With harmonic transition-state theory on r²SCAN+rVV10//rev-vdW-DF2, we obtain for the reaction Al(CH3CH(CH2)CH3)(CH3CH(CH3)O)* → Al(CH3CH(CH3)O)* + CH3CH(CH2)CH3* on Al-terminated Al3Ti(110) (remark: the same calculation in rev-vdW-DF2 missed its lab check on barriers) a log10 of the forward rate constant in s⁻¹ (200 °C) of 1.5, a log10 of the forward rate constant in s⁻¹ (300 °C) of 3.5, a log10 of the forward rate constant in s⁻¹ (400 °C) of 4.9 and a log10 of the backward rate constant in s⁻¹ (300 °C, per site at unit coverages) of 11.5.
With harmonic transition-state theory on RPBE//rev-vdW-DF2, we obtain for dissociation of adsorbed HF into F* and H* on Ru(0001) at a F precoverage of 9.8 nm⁻² (1.02 nm² cell) (remark: an adsorbed state may be short-lived; the barrier may be too high, as the path starts above the reactants' lowest state; the layer rearranges into a higher form than its reference, and a lower one may exist) a log10 of the forward rate constant in s⁻¹ (200 °C) of -3.0, a log10 of the forward rate constant in s⁻¹ (300 °C) of -0.1 and a log10 of the forward rate constant in s⁻¹ (400 °C) of 1.9.
Calculations on the surface reaction CHNH(a) → CNH(a) + H(a) on the Si termination of HfSi(210) (unit cell axes b < c < a) with harmonic transition-state theory on rev-vdW-DF2 (remark: this method missed its lab check on barriers) yield a log10 of the forward rate constant in s⁻¹ (200 °C) of 6.2, a log10 of the forward rate constant in s⁻¹ (300 °C) of 7.5, a log10 of the forward rate constant in s⁻¹ (400 °C) of 8.5 and a log10 of the backward rate constant in s⁻¹ (300 °C, per site at unit coverages) of 9.6.
Calculations on the elementary step CH3OH* → CH2OH* + H* on the Si-terminated (011) surface of MnP-type RhSi (axes b < a < c) with harmonic transition-state theory on r²SCAN+rVV10//rev-vdW-DF2 (remark: the same calculation in rev-vdW-DF2 missed its lab check on barriers) yield a log10 of the forward rate constant in s⁻¹ (200 °C) of -2.3, a log10 of the forward rate constant in s⁻¹ (300 °C) of 0.2, a log10 of the forward rate constant in s⁻¹ (400 °C) of 1.9, a log10 of the backward rate constant in s⁻¹ (300 °C, per site at unit coverages) of 2.0 and a log10 of the reaction probability per collision from the gas (300 °C) of -7.4.
With harmonic transition-state theory on rev-vdW-DF2, we obtain for ZnCl2(a) → ZnCl(a) + Cl(a) on the Rh(111) facet (remark: this method missed its lab check on barriers) a log10 of the forward rate constant in s⁻¹ (200 °C) of 11.1, a log10 of the forward rate constant in s⁻¹ (300 °C) of 11.3, a log10 of the forward rate constant in s⁻¹ (400 °C) of 11.5, a log10 of the backward rate constant in s⁻¹ (300 °C, per site at unit coverages) of 8.2 and a log10 of the reaction probability per collision from the gas (300 °C) of 0.0.
Calculations on the conversion of adsorbed AlH(CH3)2 and adsorbed ScBr3 into adsorbed AlH(CH3)2Br and adsorbed ScBr2 on Al/Sc-terminated Al3Sc(111) with harmonic transition-state theory on RPBE//rev-vdW-DF2 (remark: the saddle is only one stage's, and another may be higher; DFT didn't follow the whole path) yield a log10 of the forward rate constant in s⁻¹ (200 °C, per site at unit coverages) of 2.8, a log10 of the forward rate constant in s⁻¹ (300 °C, per site at unit coverages) of 4.4, a log10 of the forward rate constant in s⁻¹ (400 °C, per site at unit coverages) of 5.6 and a log10 of the backward rate constant in s⁻¹ (300 °C, per site at unit coverages) of 11.0.
With harmonic transition-state theory on rev-vdW-DF2, we obtain for SiClF(ads) → SiCl(ads) + F(ads) on TiSi2(111) (C54 phase, Si termination, Si precoverage 17.6 nm⁻²) (1.36 nm² cell) (remark: this method missed its lab check on clean surfaces' barriers; the surface itself rearranges; the layer rearranges into a lower form than its reference; the layer has a lower arrangement that the search missed; the search may have missed a lower arrangement of the layer) a log10 of the forward rate constant in s⁻¹ (200 °C) of 1.8, a log10 of the forward rate constant in s⁻¹ (300 °C) of 3.7 and a log10 of the forward rate constant in s⁻¹ (400 °C) of 5.1.
Calculations on the reaction Ir(EtCp)(cod)* → Ir(cod)* + (EtCp)* on Si-terminated IrSi(011) (axes b < a < c) (cod: 1,5-cyclooctadiene) with harmonic transition-state theory on RPBE//rev-vdW-DF2 (remark: the barrier may be far too high, as the path may not begin at the reactant's lowest pose; DFT didn't follow the whole path; the reactant is unbound in this method, so this means little) yield a log10 of the forward rate constant in s⁻¹ (200 °C) of -2.4, a log10 of the forward rate constant in s⁻¹ (300 °C) of 0.2 and a log10 of the forward rate constant in s⁻¹ (400 °C) of 2.0.
Calculations on the reaction Al(N(CH3)2)(dmap)* → Al(dmap)* + N(CH3)2* on Al/Ni-terminated NiAl(110) (dmap: 1-dimethylamino-2-propoxide) with harmonic transition-state theory on optB88-vdW//rev-vdW-DF2 (remark: the same calculation in rev-vdW-DF2 missed its lab check on barriers) yield a log10 of the forward rate constant in s⁻¹ (200 °C) of 2.6, a log10 of the forward rate constant in s⁻¹ (300 °C) of 4.5, a log10 of the forward rate constant in s⁻¹ (400 °C) of 5.8 and a log10 of the backward rate constant in s⁻¹ (300 °C, per site at unit coverages) of 11.4.
With harmonic transition-state theory on optB88-vdW//rev-vdW-DF2, we obtain for the reaction CCHCH2CHCCHCH2CO* + O* → CCHCH2CHCCCH2CO* + OH* on Ir(111) (remark: the same calculation in rev-vdW-DF2 missed its lab check on barriers; the barrier may be too low, as DFT didn't follow the whole path) a log10 of the forward rate constant in s⁻¹ (200 °C, per site at unit coverages) of 0.7, a log10 of the forward rate constant in s⁻¹ (300 °C, per site at unit coverages) of 3.0, a log10 of the forward rate constant in s⁻¹ (400 °C, per site at unit coverages) of 4.6 and a log10 of the backward rate constant in s⁻¹ (300 °C, per site at unit coverages) of 3.9.
With harmonic transition-state theory on RPBE//rev-vdW-DF2, we obtain for I loss from MoI2* to give MoI* and I* on the Si-terminated (10-11) facet of hexagonal-phase MoSi2 (remark: the surface itself rearranges) a log10 of the forward rate constant in s⁻¹ (200 °C) of 8.7, a log10 of the forward rate constant in s⁻¹ (300 °C) of 9.3, a log10 of the forward rate constant in s⁻¹ (400 °C) of 9.7 and a log10 of the backward rate constant in s⁻¹ (300 °C, per site at unit coverages) of 7.9.
Calculations on CH3C(O)CHC(O)CH2O(a) → CH3C(O)CHC(CH2)O(a) + O(a) on the Cu(111) facet with harmonic transition-state theory on RPBE//rev-vdW-DF2 yield a log10 of the forward rate constant in s⁻¹ (200 °C) of 2.4, a log10 of the forward rate constant in s⁻¹ (300 °C) of 4.2, a log10 of the forward rate constant in s⁻¹ (400 °C) of 5.5 and a log10 of the backward rate constant in s⁻¹ (300 °C, per site at unit coverages) of 7.1.
With harmonic transition-state theory on rev-vdW-DF2, we obtain for the reaction cyclo[CH2CH2CH2CH2CHCH]* → cyclo[CH2CH2CH2CHCHCH]* + H* on Mo(110) (remark: this method missed its lab check on barriers) a log10 of the forward rate constant in s⁻¹ (200 °C) of 11.9, a log10 of the forward rate constant in s⁻¹ (300 °C) of 12.1, a log10 of the forward rate constant in s⁻¹ (400 °C) of 12.2, a log10 of the backward rate constant in s⁻¹ (300 °C, per site at unit coverages) of 6.3 and a log10 of the reaction probability per collision from the gas (300 °C) of 0.0.
With harmonic transition-state theory on r²SCAN+rVV10//rev-vdW-DF2, we obtain for the reaction CH3C(CH2)C(CH2)CH2* → CH2C(CH2)C(CH2)CH2* + H* on Al-terminated RuAl(100) (remark: the same calculation in rev-vdW-DF2 missed its lab check on barriers; the barrier may be too low, as DFT didn't follow the whole path) a log10 of the forward rate constant in s⁻¹ (200 °C) of 2.5, a log10 of the forward rate constant in s⁻¹ (300 °C) of 4.4, a log10 of the forward rate constant in s⁻¹ (400 °C) of 5.6 and a log10 of the backward rate constant in s⁻¹ (300 °C, per site at unit coverages) of 2.8.
With harmonic transition-state theory on RPBE//rev-vdW-DF2, we obtain for the reaction Mo(NH3)(CO)* → Mo(CO)* + NH3* on Mo/N-terminated β-Mo2N(001) a log10 of the forward rate constant in s⁻¹ (200 °C) of 0.4, a log10 of the forward rate constant in s⁻¹ (300 °C) of 2.5 and a log10 of the forward rate constant in s⁻¹ (400 °C) of 4.0.
With harmonic transition-state theory on RPBE//rev-vdW-DF2, we obtain for the reaction CH3N(CH3)CH2CHN(CH2)CH3* → CH3N(CH3)CH2CN(CH2)CH3* + H* on Al/Co-terminated CoAl(110) a log10 of the forward rate constant in s⁻¹ (200 °C) of 7.0, a log10 of the forward rate constant in s⁻¹ (300 °C) of 8.1, a log10 of the forward rate constant in s⁻¹ (400 °C) of 8.9 and a log10 of the backward rate constant in s⁻¹ (300 °C, per site at unit coverages) of 3.2.
With harmonic transition-state theory on r²SCAN+rVV10//rev-vdW-DF2, we obtain for the reaction CH3NC(CH2)NCH2* → CH3NCCH2* + CH2N* on Si-terminated NiSi2(111) (remark: the same calculation in rev-vdW-DF2 missed its lab check on barriers) a log10 of the forward rate constant in s⁻¹ (200 °C) of 4.2, a log10 of the forward rate constant in s⁻¹ (300 °C) of 6.0, a log10 of the forward rate constant in s⁻¹ (400 °C) of 7.2 and a log10 of the backward rate constant in s⁻¹ (300 °C, per site at unit coverages) of 7.5.
Calculations on *SiHCl3 → *SiCl3 + *H on Mo3Si(110) (Si-terminated) with harmonic transition-state theory on r²SCAN+rVV10//rev-vdW-DF2 (remark: the same calculation in rev-vdW-DF2 missed its lab check on barriers; the saddle is mainly another motion than the bond's breaking) yield a log10 of the forward rate constant in s⁻¹ (200 °C) of 12.2, a log10 of the forward rate constant in s⁻¹ (300 °C) of 12.2, a log10 of the forward rate constant in s⁻¹ (400 °C) of 12.2, a log10 of the backward rate constant in s⁻¹ (300 °C, per site at unit coverages) of 5.6 and a log10 of the reaction probability per collision from the gas (300 °C) of -0.1.
With harmonic transition-state theory on optB88-vdW//rev-vdW-DF2, we obtain for the reaction cyclo[C(CCH)CCHCHCH]* → cyclo[C(C)CCHCHCH]* + CH* on Ni/Si-terminated NiSi(111) (remark: the same calculation in rev-vdW-DF2 missed its lab check on barriers; a much lower path may exist) a log10 of the forward rate constant in s⁻¹ (200 °C) of -8.6, a log10 of the forward rate constant in s⁻¹ (300 °C) of -4.9 and a log10 of the forward rate constant in s⁻¹ (400 °C) of -2.2.
With harmonic transition-state theory on rev-vdW-DF2, we obtain for the surface reaction CHNH* → HCN* + H* on the Ni-terminated δ-Ni2Si(100) surface (axes b < a < c) (remark: this method missed its lab check on barriers) a log10 of the forward rate constant in s⁻¹ (200 °C) of 0.4, a log10 of the forward rate constant in s⁻¹ (300 °C) of 2.7, a log10 of the forward rate constant in s⁻¹ (400 °C) of 4.3 and a log10 of the backward rate constant in s⁻¹ (300 °C, per site at unit coverages) of 4.3.
With harmonic transition-state theory on optB88-vdW//rev-vdW-DF2, we obtain for breakdown of WO(CH3)Cl3 already adsorbed on tungsten (110) into WOCl3* and CH3* (remark: the same calculation in rev-vdW-DF2 missed its lab check on barriers; no saddle, as the path falls straight to the products; further bonds break past the saddle) a log10 of the forward rate constant in s⁻¹ (200 °C) of 11.4, a log10 of the forward rate constant in s⁻¹ (300 °C) of 11.7, a log10 of the forward rate constant in s⁻¹ (400 °C) of 12.0 and a log10 of the backward rate constant in s⁻¹ (300 °C, per site at unit coverages) of 1.7.
Calculations on H transfer to the surface, BHOC(CH3)(CHC(CH3)(O))* → BOC(CH3)(CHC(CH3)(O))* + H*, on Co(0001) with harmonic transition-state theory on rev-vdW-DF2 (remark: this method missed its lab check on barriers) yield a log10 of the forward rate constant in s⁻¹ (200 °C) of 10.9, a log10 of the forward rate constant in s⁻¹ (300 °C) of 11.4, a log10 of the forward rate constant in s⁻¹ (400 °C) of 11.8 and a log10 of the backward rate constant in s⁻¹ (300 °C, per site at unit coverages) of 11.2.
With harmonic transition-state theory on optB88-vdW//rev-vdW-DF2, we obtain for the reaction Al(CH3CH(CH2)CH3)2* → Al(CH3CH(CH2)CH3)* + CH3CH(CH2)CH3* on Al-terminated γ-TiAl(110) (remark: the same calculation in rev-vdW-DF2 missed its lab check on barriers; no saddle, as the path falls straight to the products) a log10 of the forward rate constant in s⁻¹ (200 °C) of 12.6, a log10 of the forward rate constant in s⁻¹ (300 °C) of 12.6, a log10 of the forward rate constant in s⁻¹ (400 °C) of 12.6 and a log10 of the backward rate constant in s⁻¹ (300 °C, per site at unit coverages) of 11.0.
Calculations on the reaction AlHI2* → AlHI* + I* on Al-terminated θ-CuAl2(001) with harmonic transition-state theory on r²SCAN+rVV10//rev-vdW-DF2 (remark: the same calculation in rev-vdW-DF2 missed its lab check on barriers) yield a log10 of the forward rate constant in s⁻¹ (200 °C) of 9.5, a log10 of the forward rate constant in s⁻¹ (300 °C) of 10.0, a log10 of the forward rate constant in s⁻¹ (400 °C) of 10.4, a log10 of the backward rate constant in s⁻¹ (300 °C, per site at unit coverages) of 9.5 and a log10 of the reaction probability per collision from the gas (300 °C) of 0.0.
Calculations on the dissociation of Nb(cyclo[CCHCHCHCH])* into Nb* and cyclo[CCHCHCHCH]* on the Si-terminated NbSi2(10-12) surface with harmonic transition-state theory on optB88-vdW//rev-vdW-DF2 (remark: the same calculation in rev-vdW-DF2 missed its lab check on barriers; the surface itself rearranges; a much lower path may exist; DFT didn't follow the whole path; the saddle is mainly another motion than the bond's breaking) yield a log10 of the forward rate constant in s⁻¹ (200 °C) of -15.5, a log10 of the forward rate constant in s⁻¹ (300 °C) of -10.5, a log10 of the forward rate constant in s⁻¹ (400 °C) of -7.0 and a log10 of the backward rate constant in s⁻¹ (300 °C, per site at unit coverages) of 2.6.
With harmonic transition-state theory on r²SCAN+rVV10//rev-vdW-DF2, we obtain for the reaction Al(CH3)2(Cp)* → Al(CH3)(Cp)* + CH3* on Al/Rh-terminated RhAl(110) (remark: the same calculation in rev-vdW-DF2 missed its lab check on barriers) a log10 of the forward rate constant in s⁻¹ (200 °C) of 11.8, a log10 of the forward rate constant in s⁻¹ (300 °C) of 12.0, a log10 of the forward rate constant in s⁻¹ (400 °C) of 12.1, a log10 of the backward rate constant in s⁻¹ (300 °C, per site at unit coverages) of 9.1 and a log10 of the reaction probability per collision from the gas (300 °C) of 0.0.
Calculations on SiH3CH2CHCH2 dissociation into CH2CHCH2 and SiH3 on the Si-terminated (011) surface of PtSi (lattice axes b < a < c) with harmonic transition-state theory on optB88-vdW//rev-vdW-DF2 (remark: the same calculation in rev-vdW-DF2 missed its lab check on barriers) yield a log10 of the forward rate constant in s⁻¹ (200 °C) of 2.3, a log10 of the forward rate constant in s⁻¹ (300 °C) of 4.2, a log10 of the forward rate constant in s⁻¹ (400 °C) of 5.6, a log10 of the backward rate constant in s⁻¹ (300 °C, per site at unit coverages) of -0.1 and a log10 of the reaction probability per collision from the gas (300 °C) of -0.1.
With harmonic transition-state theory on RPBE//rev-vdW-DF2, we obtain for H2(a) → 2 H(a) on WSi2(112) (tetragonal, Si termination) a log10 of the forward rate constant in s⁻¹ (200 °C) of 2.5, a log10 of the forward rate constant in s⁻¹ (300 °C) of 3.7, a log10 of the forward rate constant in s⁻¹ (400 °C) of 4.5, a log10 of the backward rate constant in s⁻¹ (300 °C, per site at unit coverages) of -2.0 and a log10 of the reaction probability per collision from the gas (300 °C) of -8.3.
With harmonic transition-state theory on r²SCAN+rVV10//rev-vdW-DF2, we obtain for the reaction BOC(CH3)(CHC(CH3)(O))* → acac* + B* on Ni(111) (acac: acetylacetonate) (remark: the same calculation in rev-vdW-DF2 missed its lab check on barriers) a log10 of the forward rate constant in s⁻¹ (200 °C) of -4.1, a log10 of the forward rate constant in s⁻¹ (300 °C) of -1.1, a log10 of the forward rate constant in s⁻¹ (400 °C) of 1.1 and a log10 of the backward rate constant in s⁻¹ (300 °C, per site at unit coverages) of 5.9.
Calculations on CH3NCH2(a) → CH3N(a) + CH2(a) at the Si-terminated CoSi2(111) surface with harmonic transition-state theory on RPBE//rev-vdW-DF2 yield a log10 of the forward rate constant in s⁻¹ (200 °C) of 3.2, a log10 of the forward rate constant in s⁻¹ (300 °C) of 5.0, a log10 of the forward rate constant in s⁻¹ (400 °C) of 6.3, a log10 of the backward rate constant in s⁻¹ (300 °C, per site at unit coverages) of 4.4 and a log10 of the reaction probability per collision from the gas (300 °C) of -9.2.